DFT results

compound & symmetry & method & net spin moment without 4f moments (with spin-orbit coupling) [μB per formula unit] \\
\hline
Na₄HoNp₃N₈ & #12 & DFT (r2SCAN) & 1.80 \\
Nd₂Bi & #139 & r²SCAN+rVV10 & 0.91 \\
Ho5PdBi2 & Pnma & r²SCAN+rVV10 & 0.97 \\